Simulation summary

Compound & Symmetry & Case & Theory & Remark & Result \\
\hline
cubic diamond (carbon) & - & complex formed by a substitutional arsenic dopant and a hydrogen interstitial defect, net spin 0 μB at charge +2 and 1 μB at charge +1 & HISS & the pair isn't bound at some charges; such values missed their lab check & emission FWHM at 0 K for electron capture in charge state +2 1.16 eV; PL band width W(0 K) for hole capture by the +1 state 0.25 eV \\
palladium replacing one silicon atom in the topmost atomic plane of the nickel/silicon-terminated (010) surface of NiSi & - & axes b < a < c & r²SCAN+rVV10 on rescaled rev-vdW-DF2 geometries & the same calculation in rev-vdW-DF2 missed its lab check on pure metals & energy to replace one silicon atom with palladium using the elemental solids as reservoirs 0.50 eV; segregation energy ΔE$_{seg}$ referenced to a like site 5.0 Å beneath the surface (negative values favour this site) -1.07 eV \\
rutile germanium oxide & P4$_{2}$/mnm & vanadium at the germanium position, charge 0, spin 1/2, about D2h symmetry, nucleus: O with 2 Ge at 1.88 Å and 1 V at 1.92 Å, 1.92 Å from the atom with the most spin, mean of 2 alike & r²SCAN on HSE06 geometries & in a test radical the isotropic part was over 25% off the all-electron value & ¹⁷O hyperfine coupling (A$_{xx}$ + A$_{yy}$ + A$_{zz}$)/3 5.04 MHz; ¹⁷O anisotropic hfi parameter (A∥ − a)/2 0.92 MHz \\
antiferrodistortive strontium titanium oxide & - & gold at the titanium position, net spin 0 μB at charge -1 and 1 μB at charge -2 & r2SCAN meta-GGA & one charge is never the lowest (negative U); depends on the cell's size; may include a distortion of the host itself; such barriers missed their lab check, and real ones can be far lower & electron capture barrier E$_{b}$ (classical, CCD, initial charge state q = -1) 0.12 eV; classical hole-capture energy barrier from the crossing of the configuration-coordinate curves, initial charge -2 0.29 eV \\
volume diffusion of sulfur in iridium & - & - & rev-vdW-DF2 & the same calculation in r2SCAN missed its lab check & diffusion activation energy Q, including any defect formation 2.87 eV \\
TS2 of Si-N scission by H$_{3}$PO$_{4}$(aq) (silicon nitride modeled as the cluster Si(NH$_{2}$)$_{3}$-NH$_{2}$) & - & 6 further explicit waters, etchant at 1 mol/L, associative path; at this point: Si-N breaks & ωB97M-V/SMD//B3LYP-D4 & - & Si-N Wiberg bond order (bond to the leaving group) 0.07; q$_{IAO}$(central Si) 1.82 e; IAO atomic charge on the departing N atom -0.87 e \\
a-Ga-Zn-O (cation ratio Ga:Zn = 1:2) & - & Zn atom (bonded to 5 O at 1.91 to 2.48 Å), defect-free, quenched sample 4 & HSE06 on r²SCAN geometries & such values missed their lab check; a learned potential made the glass & ⁶⁷Zn quadrupolar coupling constant C_Q 34.6 MHz \\
individual S atom on the (110) surface of Al & - & - & r²SCAN+rVV10 & - & closest Al separation at the energetically most favourable adsorption site 2.23 Å; vertical adatom height in the most favourable adsorption site, referenced to the clean surface's outermost atom 1.76 Å; net Bader charge at the lowest-energy adsorption site -1.52 e; absolute Hirshfeld spin moment of the adatom at its most stable site 0.00 μB \\
Cl-terminated Si$_{0.5}$Ge$_{0.5}$(100)-(2×1) (one Cl per dimer atom) & - & reacted AlMe3 (split into C2H6AlCl (with Cl from the slab, on Cl) and CH3 (on Si)), coverage 0.82 per nm² & r²SCAN on r²SCAN+rVV10 geometries & one random arrangement of the alloy; other products may be lower & adsorbate-induced VL shift vs. the surface before adsorption -0.27 eV \\
diamond cubic Si & Fd-3m & Te on Si's site next to Te on Si's site, net spin 1 μB at charge +1 and 0 μB at charge 0 & HSE06 hybrid DFT & depends on the cell's size; such values missed their lab check & emission FWHM at 0 K for electron capture in charge state +1 0.03 eV; PL band width W(0 K) for hole capture by the 0 state 0.03 eV \\
N$_{2}$H$_{4}$ on the pristine bixbyite In$_{2}$O$_{3}$ (111) surface & - & coverage 0.56 per nm², intact & ωB97M-V//r²SCAN+rVV10 & - & energy of adsorption, negative when adsorption is favorable -1.53 eV \\
solution-phase reaction S(O)$_{2}$(OH)(OOH) + GeH(SiH$_{3}$)$_{3}$ → H$_{2}$SO$_{4}$ + GeH(SiH$_{3}$)$_{2}$(OSiH$_{3}$) (solvent: water) & - & undissociated molecules at 1 mol/L in pure water, no explicit solvent & ωB97M-V/SMD//B3LYP-D4 & checked against only a few measurements & ΔG$_{rxn}$ at 25 °C -432.8 kJ mol⁻¹; reaction energy (electronic, no ZPE or thermal corrections) -434.8 kJ mol⁻¹ \\